Computed values

Task: estimate the PBEsol result for ilmenite-type manganese metastannate (space group R-3) (under 6 GPa).
Answer: largest spin moment on one atom 4.283 μB

Task: estimate the r2SCAN result for Rb6MnO4 (space group P63mc).
Answer: largest spin moment on one atom 4.370 μB

Task: estimate the PBE+U result for VBi2CrO6 (space group C2/c).
Answer: largest spin moment on one atom 2.940 μB

Task: estimate the PBE+U result for LaO7Rb2V2 (space group P-1).
Answer: largest spin moment on one atom 1.000 μB